According to r2SCAN, interstitial Ag at the 30° Shockley partial in Ge (Fd-3m) (Burgers vector 1/6⟨112⟩, line along ⟨110⟩, glide plane (111), core structure: glide set, with its core atoms paired along the line, one defect per 16.1 Å of line) has a shortest interatomic distance from Ag in the bulk crystal (charge state +1) of 2.60 Å and a q_Löwdin(Ag), bulk, defect charge +1 of 0.84 e.
At the r2SCAN on r2SCAN+rVV10 geometries level, a C atom (bonded to 2 C and O) of intact adsorbed acetylacetone (enol) on bare Si0.5Ge0.5(100) slab with surface dimers buckled in a p(2 × 2) pattern (coverage 0.82 × 10¹⁴ cm⁻²) (remark: one random arrangement of the alloy) shows an atoms-in-molecules (AIM) charge on C in the ground state of 0.37 e.
At the PBEsol ΔSCF on r2SCAN+rVV10 geometries level, a C atom (bonded to H and 2 C; C-C 1.40 to 1.46 Å) of intact adsorbed Pt(MeCp)Me3 on adsorbate-free cubic-phase TaN(100) with structural distortion (coverage 0.65 × 10¹⁴ cm⁻²) (remark: its lab check passed, but had no case like this; the thin slab distorts; the surface is metastable, as it has a lower form; partly dissociated, with a bond stretched by over 18%; the slab is probably too thin, so it may be 0.4 eV off) shows a C 1s binding energy (referenced to the Fermi level, calibrated to one measured line) of 284.60 eV.
According to RPBE//rev-vdW-DF2, the reaction Ru(Cp)* → Ru(cyclo[CCHCHCHCH])* + H* on Al/Ru-terminated RuAl(110) (remark: this method puts whole depositions too far uphill; an adsorbate's ring lies on the surface, and has nearly left its metal) has an energy of reaction with all species adsorbed separately of 0.44 eV.
According to r2SCAN, a freestanding 0.64-nm-thick (110)-oriented thin film of IrAl (#221) (3-atomic-layer slab, ordered H adsorption on the top side at 7.9 × 10¹⁴ atoms/cm², conduction along [001] at 300 K, site-projected within atomic spheres) has a proportion of the total ballistic conductance G_bal in the hydrogen adlayer of 0.8 %.
According to PBEsol on HSE06 geometries, Zn-site Tc in wurtzite ZnO (P6₃mc) (charge +1, spin 2, about Cs symmetry, nucleus: Zn with 4 O at 1.93 to 2.03 Å, 2.99 Å from the atom with the most spin, mean of 2 alike) has a ⁶⁷Zn quadrupolar coupling constant CQ of 21.7 MHz and a Voronoi atomic spin population ρ of 0.012 electrons.
According to harmonic transition-state theory on r2SCAN+rVV10//rev-vdW-DF2, the elementary step Ir(acac)3* → Ir(CH3C(O)CC(CH3)O)(acac)2* + H* on Ir(211) with 5.5 CH3 nm⁻² preadsorbed (1.82 nm² cell, acac: acetylacetonate) (remark: the same calculation in rev-vdW-DF2 missed its lab check on clean surfaces' barriers; may be too fast, as any rise to the separated fragments isn't counted) has a decadic logarithm of the forward rate coefficient in s⁻¹ at 200 °C of 4.7, a decadic logarithm of the forward rate coefficient in s⁻¹ at 300 °C of 6.2 and a decadic logarithm of the forward rate coefficient in s⁻¹ at 400 °C of 7.3.
According to TASK, V_Si near the interface of a pseudomorphic Si0.5Ge0.5 epilayer on Si(001) (7.5 Å on the Si side of interface 1, site bonded to 4 Si atoms) (remark: one site in one model; one charge is only metastable; the same calculation in HSE06 missed its lab check) has an energy of the +2/+1 transition level relative to the valence-band edge of Si0.5Ge0.5 of -0.51 eV and an energy of the +1/0 transition level relative to the valence-band edge of Si0.5Ge0.5 of -0.45 eV.
According to HSE06 on r2SCAN geometries, an O atom (of a hydroxyl; neighbours Ga at 2.03 Å (which has 6 O), Zn at 2.12 Å (5 O), In at 2.20 Å (6 O); H at 1.008 Å; 1.01 Å from the defect) at interstitial H (charge -1; as a hydroxyl; nearest metals Zn at 2.3 Å, Zn at 2.4 Å, In at 2.6 Å, Ga at 2.6 Å and Ga at 2.7 Å) in amorphous mixed oxide of indium, gallium and zinc in the atomic proportions 2:3:1 (remark: such values missed their lab check; a learned potential made the glass; metals trap two of the electrons, and in HSE06 such forms are almost never as stable as charge +1; includes a lasting rearrangement of the glass) has a ¹⁷O quadrupolar coupling constant C_Q of -3.54 MHz and an asymmetry parameter η of the electric field gradient tensor of 0.51.
According to PBEsol on HSE06 geometries, Pt on Si's site next to interstitial Li in diamond cubic Si (Fd-3m) (charge -1, spin 1, about Cs symmetry, nucleus: Si with 4 Si at 2.35 to 2.37 Å, 3.72 Å from the atom with the most spin, mean of 2 alike) (remark: the ground state is unsure; sensitive to the k-mesh; rough, as it's sensitive to the k-mesh; the isotropic part lacks core polarization) has an isotropic hyperfine constant a(²⁹Si) of -10.1 MHz and a ²⁹Si dipolar hyperfine coupling T (A∥ = a_iso + 2T) of -1.01 MHz.
At the HSE06 on r2SCAN geometries level, an O atom (of a hydroxyl; neighbours Zn at 2.09 Å (which has 4 O), In at 2.13 Å (5 O), Zn at 2.22 Å (5 O); H at 1.041 Å; 1.04 Å from the defect) at interstitial H (charge -1; as a hydroxyl; nearest metals Zn at 2.4 Å, Ga at 2.5 Å, In at 2.6 Å, Zn at 2.7 Å and Zn at 2.7 Å) in amorphous mixed oxide of indium, gallium and zinc in the atomic proportions 1:4:1 (remark: such values missed their lab check; a learned potential made the glass; it may ionize in a larger cell; metals trap two of the electrons, and in HSE06 such forms are almost never as stable as charge +1) shows a ¹⁷O quadrupolar coupling constant C_Q of -2.18 MHz and an asymmetry parameter η of the electric field gradient tensor of 0.10.
According to PBEsol, the band of the bend of OH bonded to two Al (the 3rd highest in wavenumber of 7 such; one mode per cell) at the reacting site before the step O-H* + (O)2MoF4* → (O)3MoF3* + HF (earlier: MoF6 binds at O-H and loses F as HF, then the grafted group loses F as HF to another O-H) on surface-hydroxylated α-Al2O3(0001) with bridge-bonded OH at an areal density of 15.3 nm⁻² (1.4 nm² surface cell) (remark: not checked against measurements; rough, from few k-points) has an infrared band strength per cell, summed over the two in-plane axes of 120 km/mol.